Computed values

crystal	space group	case	method	remark	surface energy σ [J/m²]
MoPt$_2$Ge$_3$(110) surface	Pmc2$_1$, no. 26	film 10.1 angstroms in thickness	PET-MAD-S 1.6 (machine-learned potential)	-	1.47
Cs$_2$PdH$_4$(100) surface	P4$_2$/mnm, no. 136	film 6.1 angstroms in thickness	BEEF-vdW	doubtful: it includes the strain energy of another functional's geometry	0.20
ReAl12	Im-3	(001) surface, 11.2 Å film	PET-OMAD-S (machine-learned potential)	-	1.22
MgPd2Cu	Fm-3m	(110) surface, 6.4 Å film	EAM (force field)	-	0.97
Mg$_2$GeSiN$_4$(110) surface	Pmn2$_1$, no. 31	film 8.4 angstroms in thickness	rev-vdW-DF2	doubtful: it includes the strain energy of another functional's geometry	1.77
La4HfAs5	I4	(100) surface, 14.1 Å film	HSE06	doubtful: it includes the strain energy of another functional's geometry	0.90
Co$_2$Pt(001) surface	I4$_1$/amd, no. 141	film 11.0 angstroms in thickness	MEAM (force field)	-	2.47
MnCo(100) surface	Pmma, no. 51	film 5.8 angstroms in thickness	MEAM (force field)	-	1.63
MoPt$_2$SiGe$_2$(010) surface	Pmc2$_1$, no. 26	film 9.3 angstroms in thickness	r2SCAN	-	2.49
BaCd	Pm-3m	(110) surface, 11.7 Å film	HSE06	doubtful: it includes the strain energy of another functional's geometry	0.41
TaAsTe(100) surface	Immm, no. 71	film 5.4 angstroms in thickness	vdW-DF-C09	doubtful: it includes the strain energy of another functional's geometry	1.37
B19 TiPd	Pmma	(100) surface, 6.8 Å film	EAM (force field)	-	1.39
SrRh2Ga2	I4/mmm	(100) surface, 4.3 Å film	SOGGA	doubtful: it includes the strain energy of another functional's geometry	1.49
AuAg$_8$(100) surface	I4/mmm, no. 139	film 12.9 angstroms in thickness	r2SCAN	-	1.07
Y$_4$PdAg$_2$Ga(10$\bar{1}$0) surface	R$\bar{3}$m, no. 166	film 4.3 angstroms in thickness	PET-OMAD-S (machine-learned potential)	-	1.12
orthorhombic CdSnO$_3$(100) surface	-	film 5.6 angstroms in thickness	PBEsol	-	1.11